DFT results

reaction in which C(OH)(CH3) inserts into the bond between H3C and SnH3 by r2SCAN (PySCF) -> barrier to insertion 24.24 kJ/mol, E(products) − E(reactants) -230.81 kJ/mol, attacker singlet/triplet gap 83.94 kJ/mol